Computed values

| Compound | Symmetry | Case | observed | Method | Formation energy [eV per atom] |
|---|---|---|---|---|---|
| L12 ScIr3 | Pm-3m | - | - | DFT (PBE) | -0.60 |
| Ni₉Sb₄As₆ | P2₁/m | - | - | DFT (r2SCAN) | -0.24 |
| RhIrAs | F4̄3m | - | - | r2SCANh | -0.39 |
| Mg₃AlP₃ | P2/m | - | - | DFT (r2SCAN) | -0.75 |
| ZrTa₃C₄ | Pm3̄m | - | - | DFT (r2SCAN) | -0.77 |
| Sr₃SnSe₄ | I4̄3m | - | - | r2SCAN+rVV10 | -1.87 |
| BaLaPr₂Ni₄ | P2₁/m | no spin | - | DFT (r2SCAN) | -0.15 |
| ordered Cs₀.₅Li₀.₅TlO₂ | P2/m | - | - | DFT (r2SCAN) | -1.12 |
| U2SiSb | C2/m | - | - | DFT (r2SCAN) | -0.50 |
| Mo₂O₅Cl₂ | C2/m | - | - | r2SCAN+D4 | -1.84 |
| Ba₃W₂O₉ | R3̄c | - | - | DFT (r2SCAN) | -2.92 |
| KY₂CuTe₄ | R3m | - | - | r2SCAN+rVV10 | -1.34 |
| U₂CoSb₄ | P4̄m2 | - | - | DFT (r2SCAN) | -0.51 |
| Rh2GaAl | Fm-3m | - | - | DFT (r2SCAN) | -0.94 |
| Hf₂Sb₃Te | P4/nmm | - | - | r2SCAN+rVV10 | -0.50 |
| Nowotny chimney-ladder Rh₁₇Ge₂₂ | - | - | - | DFT (r2SCAN) | -0.47 |
| Sc₃PdO | Pm3̄m | - | - | DFT (r2SCAN) | -1.63 |
| palmierite-type tribasic barium phosphate | - | - | formation enthalpy -4174 kJ/mol (298.15 K) | DFT (r2SCAN) | -3.15 |
| germanium(II) iodide | R3̄m | - | GeI2 (P-3m1): formation enthalpy -0.318 eV/atom (298 K) | rev-vdW-DF2 | -0.34 |
| antiperovskite Lu₃InN | - | - | - | DFT (PBE) | -0.96 |
| AuScS₂ | P6₃/mmc | - | - | r2SCAN+rVV10 | -1.37 |
| CdP2H6Br2 | C2/m | - | - | r2SCAN+rVV10 | -0.33 |
| BaMo₂As₂ | Cmcm | - | - | DFT (r2SCAN) | -0.43 |
| AlB2-type TiB2 | P6/mmm | - | formation enthalpy -328 kJ/mol, or -1.13 eV/atom (298 K, calorimetry) | DFT (r2SCAN) | -1.12 |
| CdGeO3 ilmenite | R-3 | - | - | r2SCAN+rVV10 | -1.70 |
| CaLu₂O₄ | Cmcm | - | - | DFT (r2SCAN) | -3.63 |
| Sc3Co2In4 | P-6 | - | - | DFT (r2SCAN) | -0.40 |
| Na4BaO3 | P-31m | - | - | DFT (r2SCAN) | -1.65 |
| LiSnBr₃ | R3c | - | - | r2SCAN+rVV10 | -1.17 |
| CsY3Te4 | R-3m | - | - | DFT (PBE) | -1.37 |
| CrPt₅P | P4/mmm | - | - | DFT (r2SCAN) | -0.42 |
| SrRhGe₃ | I4mm | - | - | DFT (r2SCAN) | -0.60 |